First-principles data

At the PBEsol on HSE06 geometries level, the complex formed by N on the O site and N on the O site in polar orthorhombic hafnium dioxide (Pca21) (charge +3, spin 1/2, on the O site with 3 Hf at a mean 2.10 Å and the O site with 4 Hf at a mean 2.18 Å, about C1 symmetry, nucleus: O with 3 Hf at 1.96 to 2.12 Å, 3.06 Å from the atom with the most spin) (remark: the electron may be partly the host's own) shows an isotropic part of the ¹⁷O hyperfine tensor of -0.87 MHz, a ¹⁷O dipolar hyperfine coupling T (A∥ = a_iso + 2T) of -4.60 MHz and an atomic spin population (Voronoi partitioning) of 0.031 electrons.
According to harmonic transition-state theory on RPBE//rev-vdW-DF2, the bond-breaking step CH2OH* → CH2* + OH* on the Al/Cu-terminated (101) slab of θ-CuAl2 has a log10 of the forward rate constant in s⁻¹ at 200 °C of 8.2, a log10 of the forward rate constant in s⁻¹ at 300 °C of 9.2, a log10 of the forward rate constant in s⁻¹ at 400 °C of 9.9 and a log₁₀(k_−1/s⁻¹), reverse step, per site with θ = 1 for each reacting adsorbate, T = 300 °C of -1.5.
At the r²SCAN+rVV10 on rev-vdW-DF2 geometries level, an ordered monolayer of the phosphonic acid C18H39O3P (R-PO(OH)2 → RPO3H* + ½ H2, R = octadecyl) on bare θ-TaN(0001), ending in Ta (3.84 molecules per nm², 2 per cell) (remark: not checked against measurements; the uncoated surface has a lower, rebuilt form; a head's P has sunk onto the metal, so it's no plain phosphonate; a packing that reacted further is lower, so the layer may not last; a proton has passed between the heads, so the equation gives their average form) shows an energy of reaction per attached molecule starting from the unfunctionalised substrate and the gas (negative if downhill) of -4.87 eV.
According to r²SCAN, interstitial H (charge -1; with two electrons trapped on metals) in a-InGaZnO4 model prepared by cooling at 3 K/ps (remark: not checked against measurements; a learned potential made the glass; with the core hole its sign may differ; some sites may ionize in a larger cell; some sites aren't minima in HSE06; most sites include a lasting rearrangement of the glass; most sites are probably less stable than at charge +1) has a 1σ spread of the initial-state O 1s core-level shift over 33 defect sites, each averaged over O within 4 Å of the defect excluding hydroxyl O, referenced to the same atoms without the defect of 0.13 eV.
According to HSE06, the complex formed by an O-site vacancy and the H interstitial in α-quartz silicon dioxide (P3221) (net magnetization 0 μB (q = +1), 1 μB (q = 0)) (remark: one charge is never the lowest (negative U); one vibration describes it poorly; such values missed their lab check) has a Huang–Rhys factor on the q = +1 potential energy surface, starting from the q = 0 structure of 81, a ħω_eff, charge state q = +1, along the +1/0 configuration coordinate of 33 meV, a ħω_eff, charge state q = 0, along the +1/0 configuration coordinate of 18 meV and a photoluminescence linewidth at 0 K for recombination of a valence-band hole with the defect in charge state 0 of 0.55 eV.
At the ωB97M-V//ωB97X-D3(BJ) level, the gas-phase oxidative addition Ir(EtCp)(CO) + NH3 → IrH(EtCp)(NH2)(CO) (remark: this method missed its lab check on activation energies; strong spin-orbit coupling is left out) shows a ΔH‡ (298 K, singlet path, vs. separated reactants) of -42.6 kJ mol⁻¹.
According to ωB97X-D3(BJ), the association complex formed by Pt(CH2CHCH2)2 and Si2H6 in the gas phase before they exchange ligands to yield PtH(CH2CHCH2) and CH2CHCH2SiH2SiH3 (multiplicity = 1) has a r_Pt–C (bond cleaved in the reaction) of 2.20 Å, a Mayer bond order (MBO) of the Pt–C bond cleaved during the reaction of 1.38, a r_Si–H (bond cleaved in the reaction) of 1.49 Å, a Mayer bond order (MBO) of the Si–H bond cleaved during the reaction of 0.93, a Pt-H internuclear distance for the bond formed in going from reactants to products of 3.02 Å and a Mayer bond order of the Pt–H bond formed in the reaction of 0.00.
At the PBEsol level, In solute substituting for Pt at the edge dislocation with Burgers vector 1/2⟨110⟩ in platinum (Fm-3m) (Burgers vector b = 1/2⟨110⟩, ξ = ⟨112⟩, glide on (111), linear defect density of 1 per 9.6 Å) (remark: the same calculation in r2SCAN missed its lab check in other metals) shows a segregation energy to the dislocation, sign chosen so that positive means attraction of 0.50 eV.
At the harmonic transition-state theory on rev-vdW-DF2 level, the reaction N2O* → N2* + O* on Rh(111) precovered with 3.0 CH2CHCH2 per nm² (1.01 nm² cell) (remark: this method missed its lab check on clean surfaces' barriers; no saddle was found on the path) shows a log₁₀(k_−1/s⁻¹), reverse step, per site with θ = 1 for each reacting adsorbate, T = 300 °C of -7.4 and a log10 of the probability of reaction per impinging gas molecule at 300 °C, provided the layer does not block it of 0.0.
At the harmonic transition-state theory on r²SCAN+rVV10//rev-vdW-DF2 level, the reaction Ir(MeCp)(chd)* → Ir(cyclo[C(CH2)CHCHCHCH])(chd)* + H* on Ir(211) precovered with 5.5 H per nm² (1.82 nm² cell, chd: 1,3-cyclohexadiene) (remark: the same calculation in rev-vdW-DF2 missed its lab check on clean surfaces' barriers; may be too fast, as any rise to the separated fragments isn't counted) shows a log10 of the probability of reaction per impinging gas molecule at 300 °C, provided the layer does not block it of 0.0.
At the ωB97M-V/C-PCM//B3LYP-D4 level, the oxidation of the Si–Si bond in the silicon cluster model SiH(SiH3)F-SiH3 by HO2⁻ in aqueous solution (1 M etchant, +3 explicit H2O, multi-step oxidation) (remark: this method missed its lab check; another of the molecules may react from a side branch more easily) shows a Gibbs energy of activation at 25 °C taken as the largest increase from the reactants or any preceding minimum of 31.0 kJ mol⁻¹ and a log10 of the Eyring rate constant per bond (s⁻¹) at 25 °C and 1 M etchant of 7.4.
According to rev-vdW-DF2 with spin-orbit coupling, a bilayer of GaSe-type Ga2SSe (S-Ga-Ga-Se from the bottom) on HfS2 in AbC AccA stacking (stacking notation starts at the bottom, capitals mark anions, common in-plane lattice imposed on the layers) (remark: not checked against measurements) has a VBM at Γ relative to the vacuum level above of -5.940 eV, a VBM weight on layer 1 from the bottom of 0.00 %, a VBM weight on layer 2 from the bottom of 100 %, a conduction band edge at M with respect to the vacuum level above the slab of -5.049 eV, a fraction of the CBM probability density in layer 1 from the bottom of 99 % and a fraction of the CBM probability density in layer 2 from the bottom of 1 %.